Simulation summary

DFT (LDA) predicts that the (010) surface of Rb2ZrCl4Br2 (space group C2/m) (7.2 Å film) has an electron affinity of 3.93 eV.
DFT-r2SCAN predicts that the (010) surface of Ir2MnTe6 (space group C2/m) (4.0 Å film) has a density of states within about 0.2 eV of the Fermi level of 0.528 states/eV per atom, a spin polarisation near the Fermi level of 15.56 % and a largest spin moment on one atom of 4.263 μB.
HISS predicts that the (110) surface of NbRh4Al5 (space group P4/mmm) (8.3 Å film) (remark: doubtful: it includes the strain energy of another functional's geometry) has a surface energy of 2.19 J/m2.
GW (G0W0 from PBE) predicts that BaSrHfSe₄ (barium strontium hafnium selenide) (space group #6) has a calculated band gap of 3.27 eV.
MACE-MPA-0 (machine-learned potential) gives intermetallic MgYAu₂ (space group #123) an elastic constant C44 of 32.10 GPa, a Poisson's ratio (Hill average) of 0.303, a longitudinal speed of sound in a polycrystal of 3.164 km/s, a transverse speed of sound in a polycrystal of 1.683 km/s and an elastic Debye temperature of 203.5 K.
SevenNet-l3i5 (machine-learned potential) gives a neutral O vacancy in SrGd₂O₄ (strontium gadolinium oxide) (space group #227) (28-atom cell, from the pure elements) a defect formation energy of 6.81 eV.
r²SCAN+rVV10 gives Pb on the Rh site in Cr3Si-type Nb₃Rh (1 in 8) a substitution energy of 1.84 eV.
DFT-PBEsol predicts that a neutral C-on-Si antisite (next to 3 C) in Si3C (space group P-3m1) (32-atom cell, Si-rich) has a defect formation energy of 3.33 eV.
DFT-r2SCAN predicts that intermetallic TaNb₄ (space group #87) has a density of states within about 0.4 eV of the Fermi level of 1.351 states/eV per atom.
PBEsol+DMFT predicts that PdGaF6 (space group P-1) has a largest lasting moment of a d shell in the paramagnet of 0.897 μB and a largest instantaneous moment of a d shell of 1.155 μB.
HISS gives the (112̄0) surface of Li₃CuCl₄ (lithium copper chloride) (space group #160) (7.6 Å film) (remark: doubtful: it includes the strain energy of another functional's geometry) a surface energy of 0.20 J/m2.
DFT-r2SCAN predicts that a neutral Pt antisite on the Cu site in intermetallic PtAgCuAl₉ (space group #99) (48-atom cell) has a density of states within about 0.4 eV of the Fermi level of 0.279 states/eV per atom.
MACE-MPA-0+D3(BJ) (machine-learned potential) gives a neutral N vacancy in VNCl₄ (space group #2) (36-atom cell, from the pure elements) a defect formation energy of -1.15 eV.
DFT-r2SCAN gives a neutral K vacancy in K₂Pb₂O₃ (potassium lead oxide) (space group #199) (28-atom cell) a mean outward shift of the defect site's first shell of neighbours of 0.180 Å and a largest shift of a host atom of 0.253 Å.
SCAN+rVV10 predicts that Cr substituting for Mg in zinc-blende MgSe (space group F-43m) (3.7% Cr) has a net spin moment of the cell of 4 μB and a largest spin moment on one atom of 3.765 μB.
DFT-r2SCAN predicts that Ti3Ir2RhIn3 (space group P-62m) has a density of 10.66 g/cm³, a mean distance to the nearest neighbour of 2.714 Å, a lattice constant a of 7.575 Å, a lattice constant c of 3.058 Å and a mean distance from Ti to its 13 nearest neighbours of 2.944 Å.
Experiment gives undoped SiO2 (amorphous, fused silica) a band gap of 9.0 eV (298 K). DFT (LDA) gives H substituting for O (site 3 of 8) in SiO2 (space group P1) (1 in 32) a calculated widest gap near the Fermi level of 2.902 eV and a calculated gap between filled and empty levels of 1.180 eV.
r²SCAN+D3(BJ) gives Pt₅S₂Se₃Te₅ (space group #156) a density of states within about 0.4 eV of the Fermi level of 0.289 states/eV per atom.
optB88-vdW gives the (010) surface of Tl₂PdClBr₃ (space group #38) (15.2 Å film) an electron affinity of 4.19 eV.
DFT-r2SCAN predicts that the (110) surface of MgSn2 (space group C2/m) (12.3 Å film) has a work function of 3.69 eV.
DFT-HSE06 gives Sb on the In site in indium orthovanadate-V (1 in 4) a lattice constant a of 4.755 Å, a lattice constant b of 5.685 Å, a lattice constant c of 4.951 Å, a mean distance from the doped site to its 6 nearest neighbours of 2.289 Å and a change in volume per atom of 2.217 %.
DFT-PBEsol predicts that the (001) surface of sodium rhenate(VII) (space group #88) (11.5 Å film) has a surface energy of 0.19 J/m2.
DFT-PBEsol predicts that the (112̄0) surface of Ge₉C (space group #160) (7.8 Å film) has a surface energy of 0.86 J/m2.
DFT-PBEsol gives Ce on the Ca site in orthorhombic calcium titanium trioxide (space group #62) (1 in 8) (remark: doubtful) a net spin moment of the cell of 0.483 μB and a largest spin moment on one atom of 0.601 μB.